non-crystalline Al2O3 with 7.2 surface OH groups per square nanometer, reaction O-H* + MoOF4 → O-MoOF3* + HF at a full inhibitor layer of (dimethylamino)trimethylsilane (bound by SiMe3(NMe2) + H* → SiC3H9* + C2H7N; 2.7 per nm²), 1.11 nm² supercell by r²SCAN+rVV10 (remark: not checked against measurements; one patch of a glass that a learned potential made; the slab has a lower form) -> transition-state level, with the zero of energy at the separated reactants 0.29 eV, transition-state energy relative to the adsorbed state 1.10 eV, shift of the transition-state energy by the inhibitor, inhibited less uninhibited surface, each at its best site 1.62 eV, E(adsorbed products) − E(separated reactants) -0.19 eV, energy of the separated products relative to the separated reactants 0.18 eV
amorphous SiO2 with 4.1 OH per nm², reaction O-H* + MoO2Cl2 → O-MoO2Cl* + HCl at a full inhibitor layer of butanoic acid (bound by nPrCOOH + OH* → C4H7O2* + H2O; 3.4 per nm²), less one molecule per cell,, 1.45 nm² cell by optB88-vdW//r²SCAN+rVV10 (remark: not checked against measurements; one patch of a glass that a learned potential made; the slab has a lower form) -> transition-state level, with the zero of energy at the separated reactants -0.34 eV, transition-state energy relative to the adsorbed state 0.50 eV, E(adsorbed products) − E(separated reactants) -0.52 eV, energy of the separated products relative to the separated reactants -0.25 eV
clean Ru(0001) surface, reaction Hf(MeCp)2Me(OMe) → C14H19HfO* + H* (by C-H scission; Hf(MeCp)2Me(OMe) = methoxo(methyl)bis(methylcyclopentadienyl)hafnium) at a full inhibitor layer of butylphosphonic acid (bound by BuPO3H2 → PC4H10O3* + ½ H2; 5.7 per nm²), 1.57 nm² supercell by r²SCAN+rVV10 (remark: not checked against measurements; a surface atom is drawn up, over an unknown barrier; from a constrained structure, not a true saddle; the reference layer relaxed to a lower form) -> transition-state level, with the zero of energy at the separated reactants 7.40 eV, transition-state energy relative to the adsorbed state 8.07 eV, shift of the transition-state energy by the inhibitor, inhibited less uninhibited surface, each at its best site 9.73 eV
amorphous Si3N4 with 4.3 NH2 and 4.3 NH per nm², reaction N-H* + Ru(EtCp)2 → N-Ru(EtCp)* + EtCpH (Ru(EtCp)2 = bis(ethylcyclopentadienyl)ruthenium) at a full inhibitor layer of acetylacetone (enol) (bound by Hacac + NH2* → C5H7O2* + NH3; 3.4 per nm²), 1.16 nm² cell by rev-vdW-DF2//r²SCAN+rVV10 (remark: not checked against measurements; from a constrained structure, not a true saddle; its edge-sharing tetrahedra may be unusually reactive; one patch of a glass that a learned potential made; the slab has a lower form) -> transition-state level, with the zero of energy at the separated reactants 5.78 eV, transition-state energy relative to the adsorbed state 6.45 eV, shift of the transition-state energy by the inhibitor, inhibited less uninhibited surface, each at its best site 4.16 eV
clean W(110) surface, reaction Ru(tmm)(CO)3 → C7H5O3Ru* + H* (by C-H scission; Ru(tmm)(CO)3 = tricarbonyl(trimethylenemethane)ruthenium), 1.13 nm² supercell by optB88-vdW//r²SCAN+rVV10 (remark: r2SCAN+rVV10 missed its lab check on barriers) -> transition-state level, with the zero of energy at the separated reactants -4.58 eV
bare Mo(110), reaction [CH3S]* + Mo(CO)6 → [CH3S]Mo(CO)5* + CO at a full inhibitor layer of methanethiol (bound by MeSH → CH3S* + ½ H2; 7.8 per nm²), 1.54 nm² cell by optB88-vdW//r²SCAN+rVV10 (remark: not checked against measurements; from a constrained structure, not a true saddle) -> transition-state level, with the zero of energy at the separated reactants 1.53 eV, transition-state energy relative to the adsorbed state 2.08 eV
non-crystalline HfO2 with 6.7 surface OH groups per square nanometer, reaction O-H* + MoO2Cl2 → O-MoO2Cl* + HCl at a full inhibitor layer of aniline (bound by aniline + OH* → C6H6N* + H2O; 4.2 per nm²), less one molecule per cell,, 1.19 nm² supercell by HSE06-D3(BJ)//r²SCAN+rVV10 (remark: not checked against measurements; a higher saddle may lie on the way; one patch of a glass that a learned potential made) -> transition-state level, with the zero of energy at the separated reactants -0.01 eV, transition-state energy relative to the adsorbed state 1.28 eV, shift of the transition-state energy by the inhibitor, inhibited less uninhibited surface, each at its best site 1.15 eV
bare TiN(100), reaction [CH3S]* + Ru(tmm)(CO)3 → [CH3S]Ru(tmm)(CO)2* + CO (Ru(tmm)(CO)3 = tricarbonyl(trimethylenemethane)ruthenium) at a full inhibitor layer of methanethiol (bound by MeSH → CH3S* + ½ H2; 6.2 per nm²), 1.78 nm² cell by optB88-vdW//r²SCAN+rVV10 (remark: not checked against measurements; an unconfirmed saddle) -> transition-state level, with the zero of energy at the separated reactants 1.27 eV, transition-state energy relative to the adsorbed state 1.84 eV